Calculated properties

| Compound | Symmetry | Case | Functional | Remark | Magnetic moment per atom [μ_B/atom] |
|---|---|---|---|---|---|
| AlNi2Tm2 | Immm | - | r2SCAN+SOC | - | 0.65 |
| Cu2MnRb2Te4 | - | film with its surfaces parallel to the (110) planes, thickness ≈ 8 Å, indices referred to the ordered cell, Se substituted for the outermost Te | r²SCAN | - | 0.33 |
| NbFeP | Pnma | (010) surface, 3.6 Å film | PBEsol | - | 0.28 |
| Al2Ni3Co2(100) surface | C2/m | 7.5-Å-thick slab | AM05 | - | 0.47 |
| CuSr2F8 | C2/m | - | LDA+U | - | 0.09 |
| ZnCu3Ni4(100) surface | I4/mmm | 4.0-Å-thick slab | r²SCAN | - | 0.22 |
| PtCo5Fe3 | Imm2 | - | HSE06 | - | 2.11 |
| MoV2O6(001) surface | P42/mnm | 16.5-Å-thick slab | r²SCAN | - | 0.44 |
| RuCoRh | Pmm2 | - | r²SCAN | - | 0.75 |
| OsK2Cs2O4(010) surface | C2/m | 9.6-Å-thick slab | r2SCAN+D3(BJ) | - | 0.22 |
| BiIn2IrO8 | Cmmm | - | HSE06 | not the ground state | 0.17 |
| CoRh2Pd12 | C2/m | - | HISS | doubtful: the cells may be in different spin or electronic states, so their differences needn't come from the stated change | 0.67 |
| Ga3Co4Ge(110) surface | P4/mmm | 4.0-Å-thick slab | HSE12 | - | 0.82 |
| MnAgO2(010) surface | C2/m | 8.6-Å-thick slab | HSE06 | not the ground state | 1.00 |
| Ni4Pd2Pt(11-20) surface | R3m | 4.0-Å-thick slab | PBEsol | - | 0.63 |
| MnS2 | R-3m | sheet, 4 layers | r2SCAN+rVV10 | - | 1.00 |